Computed values

Task: estimate the RPBE//rev-vdW-DF2 result for HCOOH* → CHOH* + O*, Ru(101̄5), 2.4 Me-amd nm⁻² precoverage (1.69 nm² cell, Me-amd: N,N'-dimethylacetamidinate) (remark: not checked against measurements).
Answer: reaction energy (each species adsorbed separately) 0.42 eV

Q: What does RPBE//r²SCAN+rVV10 give for the etch step (*Si)2(*SiCl)SiCl + Cl(g) → (*Si)(*SiCl)SiCl2 + *Si• (Cl• breaking the Si-Si back bond; biaxially strained by -2%) on Si(100)-(2×1), with one Cl on each dimer atom (1.14 nm² cell) (remark: not checked against measurements; its electronic state is in doubt; without the halogen atom's spin-orbit coupling)?
A: The reaction energy (from the separated reactants to the product) is -0.61 eV.

Task: estimate the RPBE//rev-vdW-DF2 result for the reaction BHCl2* → BCl2* + H* on Rh(100) (remark: not checked against measurements).
Answer: reaction energy (each species adsorbed separately) -0.24 eV

Q: What does RPBE//rev-vdW-DF2 give for the surface reaction CH₃C(CH₂)NH₂* → CH₃C(CH)NH₂* + H* over θ-CuAl₂(101) (Al/Cu termination) (remark: not checked against measurements)?
A: The reaction energy (each species adsorbed separately) is 0.14 eV.

Task: estimate the ωB97M-V//r²SCAN+rVV10 result for the reaction Cl* + H* → HCl(g) (recombinative desorption) at two top atoms that face each other across a trough (Ga-Cl and N-H) on otherwise clean (101̄0)-oriented GaN surface (periodic surface cell, 1.32 nm²) (remark: not checked against measurements).
Answer: reaction energy (to the separated products) 2.91 eV

Task: estimate the RPBE//rev-vdW-DF2 result for the reaction Hf(N(CH3)2)(Cp)* → Hf(Cp)* + N(CH3)2* on Hf/N-terminated HfN(100) (remark: this method puts whole depositions too far uphill).
Answer: reaction energy (each species adsorbed separately) 0.46 eV

Q: What does r²SCAN+rVV10 give for the etch step Cl2(g) → Cl (on 1 La) + Cl (on 2 La and 1 O) (Cl2 breaking its Cl-Cl bond) on bare hex-La₂O₃(0001) (supercell cross-section 1.20 nm²) (remark: not checked against measurements; the molecule's bond ends only stretched, and its full parting wasn't followed)?
A: The reaction energy (from the separated reactants to the product) is -1.22 eV.

Task: estimate the r²SCAN+rVV10//rev-vdW-DF2 result for the reaction SiH3CH3* → CH3* + SiH3* on Ni-terminated δ-Ni2Si(100) (axes b < a < c) precovered with 13.4 Si per nm² (cell cross-section 1.05 nm^2) (remark: not checked against measurements; the surface itself rearranges).
Answer: reaction energy (each species adsorbed separately) -1.85 eV